First-principles data

- SnSi₅C₆ (Cm): PBEsol theoretical largest eigenvalue gap in the neighborhood of the Fermi level 1.902 eV, theoretical energy gap between occupied and unoccupied states 1.902 eV
- ordered Hf₀.₂₅Zr₀.₅Ti₀.₂₅N (Pmm2), substitutional bismuth on the zirconium site (site 2 of 2), 12.5% Bi: PBE near-Fermi-level density of states (DOS, window half-width ≈ 0.4 eV) 0.351 states/eV per atom